Simulation summary

## Cs₄Ag₂PBi in Amm2, neutral interstitial bismuth (Biᵢ), 32 atoms/cell
r2SCAN meta-GGA results
maximum displacement of a host atom from its unrelaxed position: 1.969 angstrom

## Mg₂BeCdS₄ in R3m, indium-for-cadmium substitution (InCd) (site 1 of 2), site fraction 1/6
SOGGA results
remark: doubtful: the moment doesn't fit the electron count, so bands are partly filled on this k-mesh
net spin magnetization integrated over the cell: 0.778 μB
largest atomic spin magnetic moment: 0.201 μB

## Sc₄Zn₃Al in R3̄m
vdW-DF-C09 results
density of states within about 0.4 eV of the Fermi energy: 0.752 states/eV per atom

## Ca2MnI6 in R-3, sheet, 1 layer
HISS results
IP: 7.4 eV

## Sc₃Au₂Ga₄ in C2/m, (001)-oriented surface, 7.3 Å thin film
rev-vdW-DF2 results
workfunction: 4.3 eV

## Ga₃N₂P in P31m
r2SCAN meta-GGA results
computed E_gap: 0.5 eV

## MnP-type tungsten monophosphide in Pnma, zirconium-for-tungsten substitution (ZrW), site fraction 1/16
HSE06 hybrid DFT results
density of states within about 0.4 eV of the Fermi energy: 0.326 states/eV per atom

## MgAu4CuAl2 in R-3m
vdW-DF-cx results
remark: doubtful: it includes the strain energy of another functional's geometry
E_f: -0.4 eV per atom

## C15 TaCr₂, zirconium-for-chromium substitution (ZrCr), site fraction 1/16
r2SCAN meta-GGA results
ΔE_sub: 1.4 eV

## stannite Cu₂HgGeTe₄, (100)-oriented surface, 15.3 Å thin film
r2SCAN+rVV10 results
surface energy σ: 0.6 J m⁻²

## V₂Ru₃Ir₃ in P6̄m2, copper-for-iridium substitution (Cu_Ir), site fraction 1/9
r2SCAN+SOC results
density of states within about 0.4 eV of the Fermi energy: 0.962 states/eV per atom

## MgCd₂Zn₂Se₅ in R3m, (112̄0)-oriented surface, 8.3 Å thin film
HSE06 hybrid DFT results
mean nearest-neighbor separation: 2.494 angstrom
film thickness (nucleus to nucleus): 7.008 angstrom
shortest interatomic distance: 2.395 angstrom